Task: estimate the LDA result for cubic perovskite F3MnRb (+3% [110] uniaxial strain).
Answer: magnetic moment 0.0 μB per atom

Task: estimate the PET-OMAD-S (machine-learned potential) result for tetragonal HgPbSTe in P4/mmm.
Answer: shear modulus (Hill average) 19.29 GPa, Young's modulus (Hill average) 51.34 GPa, Poisson's ratio (Hill average) 0.331, longitudinal speed of sound in a polycrystal 2.953 km/s, transverse speed of sound in a polycrystal 1.485 km/s and elastic Debye temperature 165.4 K

Task: estimate the TPSS result for tetragonal MgO4W in I41/amd.
Answer: hole mass (harmonic mean over directions) 3.132 m_e

Q: What does r²SCAN give for TiSi in Cmmm (+3% biaxial strain in the (100) plane, other dimensions held)?
A: The density of states within about 0.2 eV of the Fermi level is 0.559 states/eV per atom, the energy relative to the unstrained cell is 21.69 meV/atom and the mean in-plane stress, positive in tension is 8.191 GPa.

Q: What does SevenNet-l3i5 (machine-learned potential) give for orthorhombic ordered Mg0.5Zn0.5O in Imma?
A: The volume is 10 Å³ per atom.

Q: What does PET-OMat-S (machine-learned potential) give for hexagonal PTa in P-6m2 (biaxially strained by -2.25% in the (11-20) plane)?
A: The energy relative to the unstrained cell is 20.31 meV/atom and the mean in-plane stress, positive in tension is -8.932 GPa.

Task: estimate the PBE result for hcp Cu (biaxially strained by +3% in the (11-20) plane).
Answer: lowest optical phonon at the zone centre (negative if imaginary) 78.40 cm⁻¹

Q: What does PBE give for monoclinic AsFeOsSb3 in Pm (+1.5% [010] uniaxial strain)?
A: The density of states within about 0.2 eV of the Fermi level is 0.362 states/eV per atom and the uniaxial stress, positive in tension is 2.218 GPa.

Task: estimate the LDA result for trigonal PbReS2Se2 in P3m1.
Answer: density of states within about 0.2 eV of the Fermi level 0.797 states/eV per atom

Q: What does LDA give for Ga3AlP4 in P-4m2?
A: The elastic constant C33 is 139.7 GPa, the elastic constant C44 is 68.75 GPa, the Poisson's ratio (Hill average) is 0.248, the Vickers hardness (empirical estimate) is 8.211 GPa, the longitudinal speed of sound in a polycrystal is 6.556 km/s and the transverse speed of sound in a polycrystal is 3.795 km/s.

Q: What does TPSS give for cubic O3SrZr?
A: The electron effective mass is 0.50 electron masses.

Q: What does PET-OMat-S (machine-learned potential) give for trigonal HfTe4W in P3m1 (remark: doubtful: it includes the strain energy of another functional's geometry)?
A: The formation energy is -0.3 eV per atom.